Calculated properties

NiSnBiSb (Pm) (1 + 1 superlattice) was studied in DFT (LDA), where its reflectance at 589 nm equals 51.83 %, its refractive index at 589 nm equals 2.645, its extinction coefficient at 589 nm equals 2.946, its refractive index at 193 nm equals 0.902 and its extinction coefficient at 193 nm equals 1.850.

Within DFT-PBEsol, HgCu2SbSe2S2 (Cm) (2 + 2 superlattice) is found to have a reflectance at 589 nm of 37.77 %, a refractive index at 589 nm of 3.255, an extinction coefficient at 589 nm of 1.679, a refractive index at 193 nm of 1.724 and an extinction coefficient at 193 nm of 1.920.

Within DFT (LDA), PdVTa (#99) (1:1 superlattice) is found to have a reflectance at 589 nm of 56.35 %, an extinction coefficient at 589 nm of 3.434, a refractive index at 193 nm of 1.059 and an extinction coefficient at 193 nm of 2.260.

Within DFT-r2SCAN, ordered Cu$_2$GeTe$_{0.5}$S$_{0.5}$Se$_2$ (#8) (2:2 superlattice) is found to have a reflectance at 589 nm of 33.41 %, a refractive index at 589 nm of 3.105, an extinction coefficient at 589 nm of 1.341, a refractive index at 193 nm of 2.139 and an extinction coefficient at 193 nm of 1.664.

AgCuTh$_2$As$_2$O$_2$ (#115) was studied in DFT-r2SCAN, where its reflectance at 589 nm equals 44.16 %, its refractive index at 589 nm equals 4.623, its extinction coefficient at 589 nm equals 1.224, its refractive index at 193 nm equals 2.014 and its extinction coefficient at 193 nm equals 1.612.

chalcopyrite AlCuS$_2$ was studied in HSE06+BSE, where its reflectance at 589 nm equals 19.14 % and its refractive index at 589 nm equals 2.555. Measurements on it find a refractive index of 2.4 (chalcopyrite).